DFT results

BiSeO (I4/mmm) by optB88-vdW (remark: doubtful) -> mean electron mass 0.27 m_e
AlB$_{4}$N$_{3}$P$_{2}$ (R3m) by TASK -> mean electron mass 0.42 m_e
SnSi$_{5}$C$_{6}$ (P3m1) by TASK -> mean electron mass 0.47 m_e
Cu$_{2}$SiCl$_{6}$ (R3) by rVV10 -> mean electron mass 0.47 m_e
PbMg3Se2Te2 (Amm2) by GGA-PBEsol -> mean electron mass 0.29 m_e
Ca$_{2}$HfSnO$_{6}$ (C2/m) by r2SCAN+rVV10 -> mean electron mass 0.55 m_e
CaMg2PAs (P3m1) by r²SCAN -> mean electron mass 0.40 m_e
Ag3InGa2O6 (C2/m) by GGA-PBEsol -> mean electron mass 0.31 m_e